HSE06 hybrid DFT gives ZnMn3O7 [R-3] a computed least direct gap of 3.45 eV.

r2SCAN meta-GGA predicts that CaYPdAg [F-43m] has a bulk modulus of 68 GPa.

r2SCAN shifted to the HSE06 gap gives Na2VPN4 [I-4] a refractive index at long wavelengths of 2.34, an electronic permittivity of 5.49, a refractive index at 589 nm of 2.51, a birefringence at long wavelengths of 0.023, a birefringence at 589 nm of 0.048 and a Abbe number of 9.7.

r2SCAN meta-GGA predicts that Sr2CuZn4Ga3 [P-4m2] has an absorption of a small sphere in water (400 to 700 nm) of 20 μm²/μm³ and an absorption of a small sphere in water (700 to 1350 nm) of 5.2 μm²/μm³.

r2SCAN meta-GGA gives MgCoP [P4/nmm] a log moment slope with log volume of 2.58 and a hydrostatic bulk modulus of 116 GPa.

r2SCAN meta-GGA gives HfCoGe2 [P4/nmm] a shear modulus of 76.3 GPa, a Young's modulus of 191 GPa, a Poisson ratio of 0.25, a density of 10.1 g/cm³, a hydrostatic bulk modulus of 130 GPa and a universal anisotropy index of 0.49.

r2SCAN meta-GGA gives Ba7SiO4(BO3)3Br [P63mc] a bulk over shear modulus of 2.35, a longitudinal sound speed of 4.57 km/s, a transverse sound speed of 2.38 km/s, a mean sound speed of 2.67 km/s, a Debye temperature of 312 K and a minimum lattice thermal conductivity of 0.80 W/(m K).

r2SCAN+U+rVV10 gives Na2AgMnBr6 [P1] a mean Bader charge (Na) of 0.88 e, a mean Bader charge (Ag) of 0.64 e, a mean Bader charge (Mn) of 1.39 e and a mean Bader charge (Br) of -0.63 e.

r2SCAN meta-GGA predicts that Mn3Rh4Al [Pmmm] has a resistivity times mean free path along worst axis of 99.5 ×10⁻¹⁶ Ω m².

r2SCAN meta-GGA predicts that Tm4Ni2InGe4 [C2/m] has a bulk modulus of 101 GPa.

r2SCAN meta-GGA predicts that Na2PtIr2S6 [C2/m] has a nearest neighbours (Ir–S) of 2.38 Å, a nearest neighbours (Pt–S) of 2.40 Å and a nearest neighbours (Na–S) of 2.87 Å.

r2SCAN+rVV10 predicts that SrAg2SnSeS3 [P1] has a hole mass (at 7° from the normal to the ab plane) of 0.31 m_e, a hole mass (at 7° from [1−10]) of 0.35 m_e and a hole mass (at 4° from [110]) of 1.0 m_e.